{"compound": "MIM capacitor stack with an amorphous HfO2 dielectric, TiN(001) electrodes and 5.2 added O atoms per nm²", "system": "interface (1)", "method": "r2SCAN meta-GGA", "remark": "one small model of the interface; the same calculation in HSE06 failed its lab check on electron barriers", "p-type SBH, EF − E_VBM(oxide) [eV]": 2.06}
{"compound": "a stack of monoclinic HfO2(010) between W(110) electrodes with 5.6 more O per nm²", "system": "interface 1", "method": "HSE06 hybrid DFT", "remark": "one small model of the interface; this method failed its lab check on electron barriers", "p-type SBH, EF − E_VBM(oxide) [eV]": 4.23}